Simulation summary

Calculations on the gas-phase dissociative ionization e⁻ + Re(OMe) → Re⁺ + OCH3 + 2 e⁻ with ωB97M-V//ωB97X-D3(BJ) (remark: not checked against measurements) yield a thermochemical threshold energy at 0 K of 10.71 eV. With r2SCAN-D4//ωB97X-D3(BJ), we obtain for the gas-phase dissociative electron attachment e⁻ + Ir(Me-amd)(cod) → Ir(Me-amd)⁻ (rearranged) + cod (Me-amd: N,N'-dimethylacetamidinato, cod: 1,5-cyclooctadiene) (remark: not checked against measurements; includes a large, rough spin-orbit shift) a thermochemical threshold energy at 0 K of 4.30 eV. Calculations on the gas-phase ion-pair formation e⁻ + MoF5(NHtBu) → MoF5⁻ + NHtBu⁺ (rearranged) + e⁻ with r2SCAN-D4//ωB97X-D3(BJ) (remark: not checked against measurements) yield a thermochemical threshold energy at 0 K of 4.53 eV. With B2GP-PLYP-D3(BJ)//ωB97X-D3(BJ), we obtain for the ionizing electron–molecule collision e + Si(OH) → OH + Si⁺ + 2e in the gas phase (remark: not checked against measurements) a thermochemical threshold energy at 0 K of 13.02 eV. Calculations on the gas-phase dissociative ionization e⁻ + AlH2Ph → AlHPh⁺ + H + 2 e⁻ with PBE0-D3(BJ)//ωB97X-D3(BJ) (remark: not checked against measurements) yield a thermochemical threshold energy at 0 K of 9.94 eV. With B2GP-PLYP-D3(BJ)//ωB97X-D3(BJ), we obtain for the gas-phase dissociative ionization e⁻ + SnMeCl3 → SnMeCl2⁺ + Cl + 2 e⁻ (remark: not checked against measurements) a thermochemical threshold energy at 0 K of 11.50 eV. With B2GP-PLYP-D3(BJ)//ωB97X-D3(BJ), we obtain for the gas-phase ion-pair formation e⁻ + AsO2(OH) → AsO(OH)⁺ + O⁻ + e⁻ (remark: not checked against measurements) a thermochemical threshold energy at 0 K of 12.10 eV. With B2GP-PLYP-D3(BJ)//ωB97X-D3(BJ), we obtain for the dissociative (e,2e) ionization of gas-phase Au(PH3) to PH3⁺ and neutral Au (remark: not checked against measurements) a thermochemical threshold energy at 0 K of 10.60 eV. Calculations on the gas-phase dissociative electron attachment e⁻ + MoOCl(NEt2) → MoO(NEt2)⁻ + Cl with r2SCAN-D4//ωB97X-D3(BJ) (remark: not checked against measurements; a ground state's spin is unsure) yield a thermochemical threshold energy at 0 K of 3.88 eV. With PBE0-D3(BJ)//ωB97X-D3(BJ), we obtain for the gas-phase ion-pair formation e⁻ + SiMe(NCO) → Si(NCO)⁺ + CH3⁻ + e⁻ (remark: not checked against measurements) a thermochemical threshold energy at 0 K of 10.15 eV. With PBE0-D3(BJ)//ωB97X-D3(BJ), we obtain for the gas-phase dissociative electron attachment e⁻ + GeMeEt → GeMe + C2H5⁻ (remark: not checked against measurements) a thermochemical threshold energy at 0 K of 2.87 eV. Calculations on the gas-phase dissociative ionization e⁻ + In(NHMe) → In + NHMe⁺ (rearranged) + 2 e⁻ with r2SCAN-D4//ωB97X-D3(BJ) (remark: not checked against measurements) yield a thermochemical threshold energy at 0 K of 8.75 eV. Calculations on the gas-phase dissociative electron attachment e⁻ + GeMe3Br → GeMe2Br⁻ + CH3 with ωB97M-V//ωB97X-D3(BJ) (remark: not checked against measurements) yield a thermochemical threshold energy at 0 K of 1.24 eV. With r2SCAN-D4//ωB97X-D3(BJ), we obtain for dissociative electron capture by gaseous RuF2Cl2 to give RuFCl2 + F⁻ (remark: not checked against measurements; a ground state's spin is unsure) a thermochemical threshold energy at 0 K of 0.11 eV. Calculations on the gas-phase dissociative ionization e⁻ + 2-C4F6 → CF3CCCF2⁺ + F + 2 e⁻ (parent molecule: hexafluoro-2-butyne) with ωB97M-V//ωB97X-D3(BJ) yield a thermochemical threshold energy at 0 K of 13.48 eV. Calculations on the gas-phase ion-pair formation e⁻ + Ru(allyl)2(cod) → Ru(allyl)2⁻ + cod⁺ + e⁻ (cod: 1,5-cyclooctadiene) with ωB97M-V//ωB97X-D3(BJ) (remark: not checked against measurements) yield a thermochemical threshold energy at 0 K of 9.74 eV. Calculations on the gas-phase dissociative ionization e⁻ + SiMe2(NMe2)2 → SiMe2(NMe2) + NMe2⁺ + 2 e⁻ with PBE0-D3(BJ)//ωB97X-D3(BJ) (remark: not checked against measurements; a ground state's spin is unsure; the ion is taken intact, though it has a lower isomer) yield a thermochemical threshold energy at 0 K of 12.56 eV. Calculations on the reaction HfF2(OH)2(g) + e⁻ → HfF2(OH)⁺(g) + OH(g) + 2e⁻ with r2SCAN-D4//ωB97X-D3(BJ) (remark: not checked against measurements) yield a thermochemical threshold energy at 0 K of 13.07 eV. With B2GP-PLYP-D3(BJ)//ωB97X-D3(BJ), we obtain for the gas-phase dissociative ionization e⁻ + Zn(dmae) → Zn⁺ + dmae + 2 e⁻ (dmae: 2-dimethylaminoethoxo) (remark: not checked against measurements) a thermochemical threshold energy at 0 K of 11.10 eV. With B2GP-PLYP-D3(BJ)//ωB97X-D3(BJ), we obtain for the gas-phase dissociative electron attachment e⁻ + Mo(tBu)Cl5 → Mo(tBu)Cl4⁻ + Cl (remark: not checked against measurements; the neutral has a lower form) a thermochemical threshold energy at 0 K of -1.82 eV. Calculations on the gas-phase dissociative electron attachment e⁻ + BCl(NEt2) → BCl⁻ + NEt2 with CCSD(T)//ωB97X-D3(BJ) (remark: not checked against measurements) yield a thermochemical threshold energy at 0 K of 3.67 eV. With PBE0-D3(BJ)//ωB97X-D3(BJ), we obtain for the gas-phase dissociative electron attachment e⁻ + InMe(OiPr) → InMe + OiPr⁻ (remark: not checked against measurements) a thermochemical threshold energy at 0 K of 0.24 eV. With PBE0-D3(BJ)//ωB97X-D3(BJ), we obtain for the formation of the IrO⁺/H⁻ ion pair in electron collisions with free Ir(O)H molecules (remark: not checked against measurements) a thermochemical threshold energy at 0 K of 11.70 eV. With PBE0-D3(BJ)//ωB97X-D3(BJ), we obtain for the gas-phase dissociative ionization e⁻ + HfPh(OMe)3 → Hf(OMe)3 + Ph⁺ + 2 e⁻ (remark: not checked against measurements) a thermochemical threshold energy at 0 K of 11.96 eV.